Calculated properties

## Co3Ni(11-20) in #166, thickness t = 4.9 Å
vdW-DF-C09 results
calculated band gap: 0.00 eV

## Pd3CuGa2 in P4/mmm, Au substituting for Cu, 1 in 4
PBEsol results
substitution energy: 0.21 eV

## La2Zr2GeO9 in #12, N(O) center (site 3 of 7), 1/18 substitution
HSE06 results
substitution energy: 5.03 eV

## SrCuO2, film with its surfaces parallel to the (100) planes, ~9 Å thick, outermost Cu replaced by Co
r²SCAN results
remark: doubtful: the cells may be in different spin or electronic states, so their differences needn't come from the stated change
work function: 2.84 eV

## ordered Li2S0.5Se0.5 in #123, N(S) center, 1/4 substitution
mBJ results
calculated gap between filled and empty levels: 2.381 eV

## SrPdSb in #194
HSE06 results
calculated band gap: 0.00 eV

## WMo2VTe8 in #187
r²SCAN results
largest spin moment on one atom: 1.239 μB

## YGaI4 in C2/m, sheet, 1 layer
r²SCAN+rVV10 results
hole mass (harmonic mean over directions): 0.625 m_e

## Li2Ba2PSb in #187
PET-OMat-S (machine-learned potential) results
remark: without LO-TO splitting
highest zone-center phonon frequency: 370 cm⁻¹

## GaAl5As3Sb3 in #156
HSE06 results
calculated widest gap near the Fermi level: 0.739 eV
calculated gap between filled and empty levels: 0.739 eV

## InAl6N7 in #44, Mg(Al) center (site 2 of 3), Mg doping level: 8.33%
r²SCAN results
lattice constant a: 3.136 Å
lattice constant b: 22.29 Å
lattice constant c: 4.502 Å
mean distance from the doped site to its 4 nearest neighbours: 2.053 Å
change in volume per atom: 1.704 %

## cubic CaSiO3 perovskite in Pm-3m, Y substituting for Ca, 25% Y
r²SCAN+D3(BJ)-ATM results
remark: doubtful
net spin moment of the cell: 0.219 μB
largest spin moment on one atom: 0.069 μB

## SrPtGa3 in #63
PBEsol results
calculated band gap: 0.00 eV

## ScIBr in P21/m
vdW-DF-C09 results
volume: 28.5 Å³ per atom

## Bi2Ti4O11 in #2, S(O) center (site 5 of 6), 1/22 substitution
DSH results
calculated widest gap near the Fermi level: 4.242 eV
calculated gap between filled and empty levels: 4.242 eV
measured: undoped Bi2Ti4O11 (monoclinic, C2/c): optical gap 3.24 eV (powder, UV-Vis diffuse reflectance)

## LiGaO2(110) in #122, thickness t = 9.5 Å
r²SCAN+D3(BJ)-ATM results
ionization potential: 6.51 eV